Calculated properties

1. a-InGaZnO4 (low density, 4.75 g/cc), Zn atom (bonded to 4 O; 3.83 Å from the defect) at an O vacancy holding one H (charge -1; as H on metal; the missing O was bonded to 2 In, 1 Ga and 1 Zn; nearest metals Zn at 2.1 Å, Ga at 2.2 Å, In at 2.6 Å, Ga at 3.2 Å and In at 3.2 Å): r2SCAN (remark: such values missed their lab check; a learned potential made the glass; it may ionize in a larger cell; metals trap two of the electrons, and in HSE06 such forms are almost never as stable as charge +1; includes a lasting rearrangement of the glass) quadrupole coupling C_Q of ⁶⁷Zn 29.4 MHz, field-gradient asymmetry η 0.22